compound, system, functional, remark, ¹⁰³Rh principal hyperfine coupling of smallest magnitude [MHz], intermediate-magnitude principal value of the ¹⁰³Rh hyperfine tensor [MHz], principal component of the ¹⁰³Rh A tensor largest in absolute value [MHz], A_iso core-polarization term for ¹⁰³Rh [MHz]
antiferrodistortive TiSrO3, "Rh on the Ti site, charge 0, spin 1/2, about C1 symmetry, nucleus: Rh with 6 O at 1.93 to 2.01 Å, part of the defect and with the most spin", hybrid DFT (HSE06), "transition-metal guests' couplings missed their lab check; some of the distortion may be the host's own; the orbital term is left out, and may be large", 17.7, 17.9, 88.9, 14.0